{"compound": "amorphous ternary oxide containing gallium and zinc in a mole ratio of 1 to 5", "system": "Zn atom (bonded to 4 O; 4.00 Å from the defect) at interstitial H (charge -1; as H on metal; nearest metals Zn at 1.6 Å, Zn at 1.7 Å, Zn at 2.7 Å, Zn at 2.9 Å and Zn at 3.0 Å)", "method": "HSE06 on r2SCAN geometries", "remark": "such values missed their lab check; a learned potential made the glass; usually not the lowest form at this charge; includes a lasting rearrangement of the glass", "C_Q(⁶⁷Zn) [MHz]": -25.9}
{"compound": "hexagonal vanadium aluminium carbide (V₂AlC)", "space_group": "P6₃/mmc, No. 194", "system": "K on the Al site (K_Al)", "method": "optB86b-vdW on r2SCAN geometries", "remark": "not checked against measurements", "defect formation energy of dissolved K, chemical potentials fixed by bulk K and bulk Al [eV]": 5.62}
{"compound": "thermal ALD of CuAl2 on Al/Cu-terminated θ-CuAl2(101) from Cu(P(CH3)3)(acac), then Al(CH3)2Cl, then H2", "system": "doses: 10 Pa for 2 s then 100 Pa for 10 s then 100 Pa for 10 s, with 5 s purges, acac: acetylacetonate", "method": "a mean-field microkinetic model on r2SCAN+rVV10//rev-vdW-DF2 (worse than guessing on published processes)", "remark": "this model missed its lab check; growth from the precursor alone may be false; the precursor already loosens a ligand as it lands; the model has no sink for the precursor's carbon, so any that stays limits growth; saturation is unsure, as dense layers rebuild the surface; the cycles deposit an excess of the co-reactant's metal, off the film's composition, with solid Al2O3 favoured; the co-reactant alone keeps depositing its own metal; not yet steady", "net Al GPC at 400 °C [atoms/nm²]": 180, "net Cu GPC at 400 °C [atoms/nm²]": 1.6}
{"compound": "gaseous TiCpF2", "system": "name: (cyclopentadienyl)difluorotitanium", "method": "binary-encounter-Bethe (BEB) theory on G0W0 levels//ωB97X-D3(BJ)", "remark": "not checked against measurements", "total ionisation cross section σ_ion for 70 eV electrons [Å²]": 16.7, "total ionisation cross section σ_ion for 100 eV electrons [Å²]": 16.8, "total ionisation cross section σ_ion for 200 eV electrons [Å²]": 14.1, "total ionisation cross section σ_ion for 500 eV electrons [Å²]": 8.64, "total ionisation cross section σ_ion for 1000 eV electrons [Å²]": 5.34}
{"compound": "amorphous La2Si2O7", "system": "reaction Si-O + NH3 → Si-NH2 + H-O of one molecule with one Si-O bond, at one 1.71 Å bond picked as typical, with the attacked Si bonded to 4 O, and the leaving O to 2 Si and 1 La at angles of 88° and 127° to the bond", "method": "rev-vdW-DF2 on r2SCAN+rVV10 geometries", "remark": "barely checked against measurements; a learned potential made the glass; other bonds change too; probably about 0.2 eV too low, to judge by coupled cluster on molecules; the search is unsure in glasses with a metal; the highest of 2 saddles; includes the molecule's move from another atom, where it may react more easily; a higher saddle may lie on the way", "ΔE‡ relative to the molecule's lowest minimum beside the bond [eV]": 1.40}
{"compound": "O vacancy near the interface of SiO₂ on Si-strained Si₀.₇₅Ge₀.₂₅(001)", "system": "2.0 Å into the amorphous SiO2 from interface 1, total charge 0, reaction: Si-Si + NH3 → Si-NH2 + H-Si", "method": "RPBE", "remark": "one path at one site in one model; an end point may not be fully relaxed; may include a change elsewhere in the stack; not checked against measurements", "IS energy referenced to the separated reactants, neutral site and gas-phase NH₃ [eV]": 0.85}
{"compound": "ZrSiO4", "space_group": "I41/amd", "system": "La on Zr's site next to a vacancy of O, charge +2, spin 1/2, about C1 symmetry, nucleus: Si with 4 O at 1.60 to 1.65 Å, 1.65 Å from the atom with the most spin", "method": "hybrid DFT (HSE06)", "remark": "the defect's images may have set the spin's place", "net spin within the atom's Voronoi cell [electrons]": -0.009, "s-projected spin magnetization within the atom's PAW sphere [electrons]": -0.003, "p contribution to the site's PAW-sphere spin magnetisation [electrons]": -0.007}
{"compound": "Cl:Si₀.₅Ge₀.₅(100)-(2×1) with both atoms of every dimer singly Cl-terminated", "system": "C atom (in C2H5; bonded to 2 H and C, and to Ge of the surface) of reacted GaEt3 (split into C4H10ClGa (with Cl from the slab, on Cl) and C2H5 (on Ge)), 0.82 nm⁻² coverage", "method": "PBEsol ΔSCF on r2SCAN+rVV10 geometries", "remark": "its lab check passed, but had no case like this; one random arrangement of the alloy; other products may be lower", "BE(C 1s) relative to E_vac of the surface prior to adsorption (single-line experimental calibration) [eV]": 289.47}